Calculated properties

[r2SCAN+rVV10 shifted to the HSE06 gap] C20H32Ag2N6O6P2 (P-1, #2): refractive index at 31° from [001] at a wavelength of 589 nm = 1.69, refractive index at 589 nm for light polarized at 38° to b = 1.81, RI at 589 nm (vibration direction 24° from a) = 1.89
[DFT-r2SCAN] MoPt6Cu (P4/mmm): molybdenum 4d occupation number per atom = 5.1, occupied Mo 4d band center relative to the Fermi level = -3.62 eV, platinum 5d occupation number per atom = 8.9, occupied Pt 5d band center relative to the Fermi level = -3.77 eV, copper 3d occupation number per atom = 9.8, occupied Cu 3d band center relative to the Fermi level = -2.08 eV
[DFT-r2SCAN] Ti4Pt2In5 (P2/m): D(E_F) with spin-orbit interaction = 0.35 per eV per atom
[r2SCAN+U] MnCr2F8 (I-42m, #121): bulk-to-shear modulus ratio = 2.84, longitudinal elastic wave velocity (v_l) = 6.28 km/s, shear-wave speed c_s = 3.08 km/s, v_m = 3.45 km/s, Debye characteristic temperature = 460 K, κ_ph,min = 1.4 W/(m K)
[DFT-r2SCAN] CrRh4Ga3 (R-3m, #166): C11 = 328 GPa, C12 = 157 GPa, C13 = 132 GPa, C33 = 360 GPa, C44 = 78.9 GPa, C14 = -19.6 GPa
[DFT-r2SCAN] Ba6PtAgAu (P-31c): mean atoms-in-molecules (AIM) basin volume for Ba = 45.3 Å^3, mean atoms-in-molecules (AIM) basin volume for Pt = 48.4 Å^3, mean atoms-in-molecules (AIM) basin volume for Ag = 59.3 Å^3, mean atoms-in-molecules (AIM) basin volume for Au = 51.6 Å^3
[DFT-r2SCAN] Tb2O3 (Ia-3): bulk-to-shear modulus ratio = 2.35, longitudinal elastic wave velocity (v_l) = 5.47 km/s, shear-wave speed c_s = 2.85 km/s, v_m = 3.19 km/s, Debye characteristic temperature = 384 K, κ_ph,min = 1.0 W/(m K)
[DFT-r2SCAN] La2Co3IrSi4 (P-4m2): electronic density of states at the Fermi level N(E_F) = 0.44 per eV per atom
[r2SCAN+U] KNaUBr6 (P-31c, #163): absolute local spin moment on U including SOC = 1.85 μ_B, net μ_spin (SOC) = 1.90 μB per formula unit
[DFT-r2SCAN] LaMgSn6 (P4/mmm): mean atoms-in-molecules (AIM) basin volume for La = 23.9 Å^3, mean atoms-in-molecules (AIM) basin volume for Mg = 7.7 Å^3, mean atoms-in-molecules (AIM) basin volume for Sn = 30.1 Å^3
[r2SCAN+rVV10] C8H7CdFO6 (P-1, #2): cadmium 4d occupation number per atom = 10, barycentre of the filled part of the Cd 4d band referenced to the valence band edge E_v = -6.10 eV, hydrogen 1s occupation number per atom = 0.5, barycentre of the filled part of the H 1s band referenced to the valence band edge E_v = -6.11 eV, carbon 2p occupation number per atom = 2.5, barycentre of the filled part of the C 2p band referenced to the valence band edge E_v = -4.75 eV
[DFT-r2SCAN] AgMg2GaS4 (I-42m): silver 4d occupation number per atom = 9.9, barycentre of the filled part of the Ag 4d band referenced to the valence band edge E_v = -2.40 eV, gallium 4s occupation number per atom = 0.9, barycentre of the filled part of the Ga 4s band referenced to the valence band edge E_v = -7.84 eV, gallium 4p occupation number per atom = 1.7, sulfur 3p occupation number per atom = 5.1
[r2SCAN + spin-orbit coupling] CaBO2(OH) (P21, #4): hole-band spin splitting = 0.00 meV, CB spin splitting = 0.00 meV
[DFT-r2SCAN] Ca2Rh3Bi4 (Fmmm): rhodium 4d occupation number per atom = 8.5, occupied Rh 4d band center relative to the Fermi level = -2.41 eV, bismuth 6s occupation number per atom = 1.8, occupied Bi 6s band center relative to the Fermi level = -11.27 eV, bismuth 6p occupation number per atom = 3.5, occupied Bi 6p band center relative to the Fermi level = -3.20 eV
[DFT-r2SCAN] Ca2PdIn8 (P4/mmm, #123): average Ca Bader charge = 1.29 e, average Pd Bader charge = -0.90 e, average In Bader charge = -0.21 e
[DFT-r2SCAN] LaPdCuGa2 (I-4m2): real part ε_1 of the complex permittivity for 633 nm light = -5.4, Im(ε) at 633 nm = 11
[DFT-r2SCAN] Ca3P2F (C2/c, #15): hole effective mass along b = 0.76 m_0, hole effective mass at 31° from the a* axis = 1.5 m_0, hole effective mass at 10° from [10−1] = 7.4 m_0
[r2SCAN+rVV10] RbSc2Br6 (C2/m, #12): nearest-neighbour bond length d(Sc–Br) = 2.66 Å, nearest-neighbour bond length d(Rb–Br) = 3.35 Å
[DFT-r2SCAN] CdCr2SeS3 (Imm2, #44): energy above the hull (EAH) = 8 meV atom⁻¹, cohesive energy per atom = 3.74 eV per atom, density = 4.61 g/cm3
[DFT-r2SCAN] Sc3Fe7Cu2 (R-3m, #166): magnetization = 0.99 T, DOS spin polarization at E_F = -49 %
[r2SCAN+rVV10] Sr2ZnAs (Amm2, #38): orbital-resolved DOS at E_F for Sr 4d (eV⁻¹ per Sr atom) = 0.39, orbital-resolved DOS at E_F for Zn 3d (eV⁻¹ per Zn atom) = 0.004, orbital-resolved DOS at E_F for As 4s (eV⁻¹ per As atom) = 0.010, orbital-resolved DOS at E_F for As 4p (eV⁻¹ per As atom) = 0.047
[DFT-r2SCAN] Y4Ni3Ir (Pmm2, #25), 193Ir Mössbauer parameters: isomeric shift of iridium referred to Ir metal = 2.38 mm/s
[r2SCAN+rVV10] Hg2BrF (Cm, #8): electron effective mass m* (in-plane) = 0.50 m_0, n-type DOS effective mass = 0.64 m_0, effective density of states in the conduction band at 300 K = 1.3e+19 cm^-3, energy difference between the first and second conduction bands = 3.95 eV, effective mass (holes) = 1.0 m_0, hole mass m_h along the layers = 1.4 m_0
[DFT-r2SCAN] Sr3Zn2 (R-3c, #167): magnetization = 0.017 T, DOS spin polarization at E_F = -3 %
[DFT-r2SCAN] orthorhombic copper(II) tantalate (Pmmm, #47): computed electronic band gap = 1.02 eV [lab value: CuTa2O6 (phase not stated): band gap = 2.4 eV]
[r2SCAN shifted to the HSE06 gap] K2TlRh3F12 (R-3m, #166): E_onset (direct absorption, α = 1/μm) = 2.97 eV, computed onset energy in excess of the band gap E_g = 0.15 eV, E_onset (direct absorption, α = 10/μm) = 3.70 eV, 589 nm absorption coefficient due to k-conserving transitions = 0.00 per μm, theoretical maximum power conversion efficiency of a 0.5 μm thick solar cell from direct absorption = 4.7 %
[r2SCAN+rVV10] Sc4CI2Br3 (C2/m, #12): nearest-neighbour bond length d(Sc–C) = 2.20 Å, nearest-neighbour bond length d(Sc–Br) = 2.69 Å, nearest-neighbour bond length d(Sc–I) = 2.89 Å
[DFT-HSE06] Ca5TaN5 (Pbcm, #57): computed direct gap E_g^dir = 2.59 eV, computed band gap including spin-orbit coupling = 2.51 eV, computed smallest direct gap including spin–orbit coupling (SOC) = 2.59 eV
[DFT-r2SCAN] SrZnOS (strontium zinc oxysulfide) (Cmcm, #63): energy above the hull (EAH) = 26 meV atom⁻¹, cohesive energy per atom = 4.29 eV per atom, density = 4.75 g/cm3
[DFT-r2SCAN] CdAl2SiO6 (C2/c, #15): cadmium electric field gradient (V_zz) = 9.94 ×10²¹ V/m², EFG asymmetry parameter η at the Cd site = 1, aluminum electric field gradient (V_zz) = -1.31 ×10²¹ V/m², EFG asymmetry parameter η at the Al site = 0.90, absolute value of eQV_zz/h at the aluminum nucleus = 4.66 MHz, highest-frequency Al NQR line = 1.25 MHz
[DFT-HSE06] YWN3 (C2/m, #12): computed electronic band gap = 1.40 eV
[DFT-r2SCAN] Sc2Co2Ge (Immm, #71): absolute value of eQV_zz/h at the cobalt nucleus = 15.4 MHz, highest-frequency Co NQR line = 3.26 MHz, germanium electric field gradient (V_zz) = -8.55 ×10²¹ V/m², EFG asymmetry parameter η at the Ge site = 0.99, absolute value of eQV_zz/h at the germanium nucleus = 40.5 MHz, highest-frequency Ge NQR line = 6.19 MHz